We ran r2SCAN+rVV10//rev-vdW-DF2 on the reaction RuCl4(g) → 1/2 [RuCl4]2(g) (remark: this method missed its lab check, putting depositions too far uphill) and found that its Gibbs free energy of reaction at 300 °C and 1 bar partial pressure of each gas is -0.14 eV and its Gibbs free energy of reaction at 400 °C and 1 bar partial pressure of each gas is -0.06 eV.
When the reaction 2 Ru(Me-amd)2(CO)2(g) + 4 SiHCl3(g) → Ru2Si3(s) + SiCl4(g) + 4 CH3NCCH2(g) + 4 HCN(g) + 4 CO(g) + 4 H2(g) + 8 HCl(g) (Me-amd: N,N'-dimethylacetamidinate) is calculated with RPBE//rev-vdW-DF2 (remark: this method missed its lab check, putting depositions too far uphill), the Gibbs free energy of reaction at 300 °C and 1 bar partial pressure of each gas is -0.37 eV.
We ran rev-vdW-DF2 on the reaction 1/2 [RhCl(CO)2]2(g) + 1/2 SiH4(g) → Rh(s) + 1/2 SiCl2(g) + 2 CO(g) + H2(g) (remark: this method missed its lab check, putting depositions too far uphill) and found that its Gibbs free energy of reaction at 200 °C and 1 bar partial pressure of each gas is -0.24 eV and its Gibbs free energy of reaction at 300 °C and 1 bar partial pressure of each gas is -0.58 eV.
We ran rev-vdW-DF2 on the net deposition reaction Ni(PF3)4(g) + 1/2 [AlCl3]2(g) + 3/2 H2(g) = NiAl(s) + 4 PF3(g) + 3 HCl(g) (remark: this method missed its lab check, putting depositions too far uphill) and found that its Gibbs free energy of reaction at 300 °C and 1 bar partial pressure of each gas is 0.31 eV and its Gibbs free energy of reaction at 400 °C and 1 bar partial pressure of each gas is -0.31 eV.